First-principles data

Calculations on the point defect C_{O} in monoclinic ZrO₂ [P2₁/c] (charge +1, spin 1/2, on the O site with 3 Zr at a mean 2.09 Å, about C1 symmetry, nucleus: Zr with 6 O at 2.08 to 2.26 Å and 1 C at 2.29 Å, 2.29 Å from the atom with the most spin) with HSE (remark: this charge is never the stable one) yield a quadrupole coupling eQVzz/h of ⁹¹Zr of -54.4 MHz, a field-gradient asymmetry η of 0.45, a net spin on the atom (in its Voronoi cell) of 0.012 electrons, a net s spin on the atom (in its PAW sphere) of 0.002 electrons, a net d spin on the atom (in its PAW sphere) of 0.006 electrons and a net f spin on the atom (in its PAW sphere) of 0.001 electrons.